DFT results

CuLi<sub>5</sub>NiSi<sub>2</sub> (P2<sub>1</sub>/m)
functional: DFT-r2SCAN
density: 3.01 g/cm3
energy above the lowest-energy combination of other phases: 33 meV atom⁻¹
energy of cohesion: 3.14 eV per atom
N(E<sub>F</sub>): 0.38 per eV per atom

InIrLu (P-62m)
functional: r²SCAN+rVV10
density: 13.27 g/cm3
energy above the lowest-energy combination of other phases: 9 meV atom⁻¹
energy of cohesion: 5.72 eV per atom
N(E<sub>F</sub>): 0.57 per eV per atom

InSiP2N5 (P212121)
functional: DFT-r2SCAN
density: 4.32 g/cm3
energy of cohesion: 4.71 eV per atom

Sn<sub>5</sub>Sr (Immm)
functional: DFT-r2SCAN
density: 6.38 g/cm3
energy above the lowest-energy combination of other phases: 70 meV atom⁻¹
energy of cohesion: 3.25 eV per atom
N(E<sub>F</sub>): 0.40 per eV per atom

LaN<sub>2</sub>Zr (P6<sub>3</sub>/mmc)
functional: r²SCAN+rVV10
density: 7.42 g/cm3
energy above the lowest-energy combination of other phases: 13 meV atom⁻¹
energy of cohesion: 6.78 eV per atom
N(E<sub>F</sub>): 0.34 per eV per atom

K2Sr2Hg (I4/mmm)
functional: DFT-r2SCAN
density: 2.99 g/cm3
energy of cohesion: 1.35 eV per atom
N(E<sub>F</sub>): 0.723 per eV per atom

SrBeSi (P63/mmc)
functional: DFT-r2SCAN
density: 3.19 g/cm3
energy above the lowest-energy combination of other phases: 43 meV atom⁻¹
energy of cohesion: 3.75 eV per atom
N(E<sub>F</sub>): 0.22 per eV per atom

CaMgPd<sub>2</sub> (P4/mmm)
functional: DFT-r2SCAN
density: 6.22 g/cm3
energy above the lowest-energy combination of other phases: 50 meV atom⁻¹
energy of cohesion: 3.64 eV per atom
N(E<sub>F</sub>): 0.39 per eV per atom